Simulation summary

crystal	case	theory	remark	harmonic wavenumber [cm-1]
α-cristobalite SiO2(101) with a single-silanol density of 4.9 nm⁻²	band of the wag of CH2 bonded to C and O (the higher in wavenumber of 2 such; one mode per cell) at the reacting site after the step O-HfCl3* + glycol → O-HfCl2(OCH2CH2OH)* + HCl (earlier: HfCl4 binds at O-H and loses Cl as HCl), 1.6 nm² surface cell	PBEsol	such values missed their lab check in r2SCAN+rVV10; another conformer than in r2SCAN+rVV10; the product may have lower forms	1365